Calculated properties

Compound; Functional; Remark; Rate per path of descending the step by a hop (25 °C) [s⁻¹]; Rate per path of descending the step by a hop (100 °C) [s⁻¹]; Rate per path of descending the step by a hop (250 °C) [s⁻¹]; Rate per path of descending the step by a hop (400 °C) [s⁻¹]
single Cu adatom at a close-packed step on Cu(100) with Ag in every other edge site; transition-state theory on RPBE with r²SCAN+rVV10's prefactor; "the same calculation in r2SCAN+rVV10 missed its lab check on barriers; the adatom is metastable, as it's lower once it enters or rearranges the surface; the added element's arrangement is assumed"; 14; 2900; 1.2e+06; 3.6e+07
single Rh adatom at a B-type step on Rh(111) with Ru in every other edge site; transition-state theory on PBEsol; "the same calculation in r2SCAN+rVV10 missed its lab check on barriers; the added element's arrangement is assumed"; 1.8e+07; 1.8e+08; 2.5e+09; 1.1e+10
a single Ru adatom at a B step (with a triangular microfacet), with Ag in every third site of its edge, of Ru(0001); transition-state theory on RPBE with PBEsol's prefactor; "the same calculation in r2SCAN+rVV10 missed its lab check on barriers; the adatom is metastable, as it's lower once it enters or rearranges the surface; functionals disagree on its spin; the added element's arrangement is assumed"; 0.0088; 7.4; 16000; 1.1e+06
Sb/Mo(110), single adatom at a close-packed step; transition-state theory on PBEsol with r²SCAN+rVV10's prefactor; the same calculation in r2SCAN+rVV10 missed its lab check on barriers; 0.0010; 1.2; 3600; 310000
lone iridium adatom at an A step on Ir(111) whose edge has manganese in every second site; transition-state theory on r²SCAN+rVV10 with PBEsol's prefactor; "this method missed its lab check on barriers; the adatom is metastable, as it's lower once it enters or rearranges the surface; the added element's arrangement is assumed"; 1.3e-05; 0.037; 340; 52000
single Al adatom at a B-type step on Al(111) with In in every other edge site; transition-state theory on r²SCAN+rVV10; "this method missed its lab check on barriers; the adatom is metastable, as it's lower once it enters or rearranges the surface; the added element's arrangement is assumed"; 1700; 120000; 1.5e+07; 2.3e+08